Calculated properties

With DFT-r2SCAN, we obtain for cubic AcHO (F4̄3m) (temperature: 300) a c-axis lattice thermal conductivity at room temperature from the Boltzmann transport equation with r2SCAN of 22.64 W/(m K). Calculations on KB3S5 (C2) with DFT-r2SCAN yield a ρ_calc of 2.03 g/cm³, an E_hull (compound itself excluded from the hull) of 37 meV atom⁻¹ and an atomization energy per atom of 4.51 eV per atom. Calculations on tetragonal CdZn₂As₂ (I4₁/acd) with r2SCAN+rVV10 yield a rigidity modulus of 25 GPa and an elastic modulus of 66 GPa. Calculations on rhombohedral IrAlSi₆ (R3̄m) with DFT-r2SCAN yield a rigidity modulus of 56 GPa and an elastic modulus of 142 GPa. Calculations on trigonal Mg₆Sn₂Sb (P3̄m1) (spin-orbit: if heavy) with Eliashberg theory (on r2SCAN's linear response, with PBEsol's spin-orbit correction) yield a r2SCAN superconducting coherence length in the clean limit, including any spin-orbit correction of 4980 nm and a λ × mean-squared phonon energy from r2SCAN (SOC correction included, if any) of 92 meV². Calculations on the (101) surface of LiAlO2 (Pnma) with r2SCAN+rVV10 yield a surface energy per unit area of 1.33 J m-2. With r2SCANh, of the electrons alone, at long wavelengths, we obtain for tetragonal Ga₂Te (P4₂/ncm) a Δn of 0.094 and a refractive index of 3.396. With r2SCAN+U, we obtain for monoclinic TiV₂O₇ (P2₁/c) a compression modulus of 44 GPa. With phonons alone in PBEsol, at 300 K, we obtain for trigonal Zr₄MoGe₃ (P3̄1m) a 300 K mean free path of conduction electrons of 3.3 nm. Calculations on orthorhombic KBeP (Pnma) (temperature: 300) with r2SCAN+rVV10 yield a c-axis lattice thermal conductivity at room temperature from the Boltzmann transport equation with r2SCAN of 1.44 W/(m K). With rev-vdW-DF2, we obtain for BaCa2Bi3 (P63/mcm) a calculated band gap of 0.00 eV. Calculations on rhombohedral RbTlO₂ (R3̄m) (carriers: electrons) with PBEsol, with HSE06's band energies yield a share of electron resistivity from LA and TA phonon scattering (nearest 5%) of 0.00 % and a HSE06 electron DOS effective mass of 0.30 mₑ. With r2SCAN+rVV10, we obtain for cubic Li₇MgCu₄Ge₄ (P4̄3m) a width of the transparency window above the lowest plasmon of 0.48 eV, a spectral width of the hyperbolic region of 0.00 eV, a chroma in the L*a*b* color space of 56, a lightness index L* of 47, a CIELAB a* of 51 and a b* (yellowness/blueness) of -25. With r2SCAN+rVV10, we obtain for orthorhombic AgSn₂SbTe₂Se₂(110) surface (Cmmm) a surface energy per unit area of 0.40 J m-2. With DFT-r2SCAN, we obtain for monoclinic Rb₇Th₂Se₉ (P2/m) an enthalpy of formation of -1.57 eV per atom. Calculations on orthorhombic CuMn₂P₂N₅ (Cmc2₁) with r2SCAN+rVV10 yield a maximum local moment m_max of 3.78 μB, a μ_0M_s of 0.00 T and a min(E_non-FM) − EFM of -235 meV per magnetic atom. Calculations on cubic PoO₂ (Pa3̄) with DFT-r2SCAN yield an enthalpy of formation of -1.01 eV per atom. When PoO2 (Fm-3m) is measured, the formation enthalpy is -60 kcal/mol (298 K). Calculations on tetragonal InNbO₂F(001) surface (P4/mmm) with DFT-r2SCAN yield a surface energy per unit area of 0.27 J m-2. Calculations on the (212) surface of HfNb2Sn (P42/mmc) with DFT-PBEsol yield a surface energy per unit area of 1.91 J m-2. Calculations on trigonal Ga₄Si₂As₂TeSe₃ (P3m1) (carriers: holes) with PBEsol, with HSE06's band energies yield a full-matrix-element hole mobility along the axis where it is largest of 290 cm²/Vs, a μh (basal plane) of 290 cm²/Vs, a hole mobility parallel to the c axis of a uniaxial crystal of 0.0 cm²/Vs, a hole weighted mobility μw (mobility × DOS mass^(3/2)) of 60 cm²/Vs, a τm (holes) of 31 fs and a magnitude of the Seebeck coefficient at a hole concentration of 10¹⁸ cm⁻³ in that model of 320 μV/K. Calculations on tetragonal Lu₂CO (P4/mmm) (start: PBEsol) with G0W0 from PBEsol yield an excited-electron lifetime at 2 eV from one-shot GW on top of PBEsol of 9.6 fs, an electron inelastic mean free path at 2 eV (G0W0 on top of PBEsol) of 7.0 nm, a hole lifetime at 2 eV (G0W0 on PBEsol) of 5.6 fs, a hole λ_inel (2 eV, G₀W₀ on PBEsol) of 2.5 nm and an electron inelastic mean free path at 5 eV (G0W0 on top of PBEsol) of 1.4 nm. Calculations on monoclinic CuTa₂O₆ (P2₁/c) with DFT-r2SCAN yield a maximum local moment m_max of 0.71 μB, a μ_0M_s of 0.00 T and a min(E_non-FM) − EFM of -2 meV per magnetic atom. Calculations on monoclinic LaTaO₄ (P2₁/c) with DFT-r2SCAN yield a rigidity modulus of 60 GPa and an elastic modulus of 157 GPa. With Boltzmann equation in r2SCAN, we obtain for hexagonal CaSe (P6₃/mmc) (temperature: 300) a lattice thermal conductivity (κxx + κyy + κzz)/3 at room temperature in r2SCAN of 8 W/(m K), a smallest eigenvalue of the κL tensor at room temperature (r2SCAN-BTE) of 7.52 W/(m K), a κL,max/κL,min at room temperature (r2SCAN, BTE) of 1.18, an average frequency-normalised phonon linewidth at room temperature (Boltzmann transport, r2SCAN) of 1.17 % and a proportion of κL due to wave-like phonon tunnelling at room temperature (Boltzmann equation, r2SCAN) of 1.15 %. With DFT-r2SCAN, we obtain for cubic NiCuBe₂ (Fm3̄m) (spin-orbit: if heavy) a ρ(300 K) for 8 nm × 8 nm wire (r2SCAN, SOC-corrected where applicable) of 12.3 μΩ-cm. Calculations on As4Te3S3 (P1) with r2SCAN+rVV10 yield a calculated band gap of 0.66 eV. Calculations on cubic Sc₂Ge₂O₇ (Fd3̄m) with DFT-r2SCAN yield a ρ_calc of 5.20 g/cm³, an E_hull (compound itself excluded from the hull) of -8 meV atom⁻¹ and an atomization energy per atom of 6.02 eV per atom. With r2SCAN+rVV10, we obtain for cubic AlSb a mean linear thermal expansion coefficient at room temperature within the full quasi-harmonic approximation (r2SCAN) of 4.4 ×10⁻⁶ K⁻¹ and a percentage of the positive CTE contribution offset by negative-Grüneisen modes at room temperature (r2SCAN+vdW) of 29 %. Experiment gives it a linear thermal expansion coefficient of 3.7 10⁻⁶/K (zincblende, 300 K). Calculations on monoclinic La₄GeI₅ (C2/m) with r2SCAN+rVV10 yield a ρ_calc of 5.48 g/cm³, an E_hull (compound itself excluded from the hull) of 10 meV atom⁻¹, an atomization energy per atom of 4.37 eV per atom and a density of states at the Fermi level of 0.47 per eV per atom. Calculations on tetragonal LiSiC₂ (I4̄m2) with DFT-HSE06 yield a calculated band gap of 2.87 eV. Calculations on hexagonal PbCu₃Ti₂O₇ (P6₃/mcm) with DFT-r2SCAN yield a total magnetic moment per atom of 0.08 μB/atom. Calculations on tetragonal CaDyTe₂ (P4/mmm) with DFT-r2SCAN yield an enthalpy of formation of -1.70 eV per atom.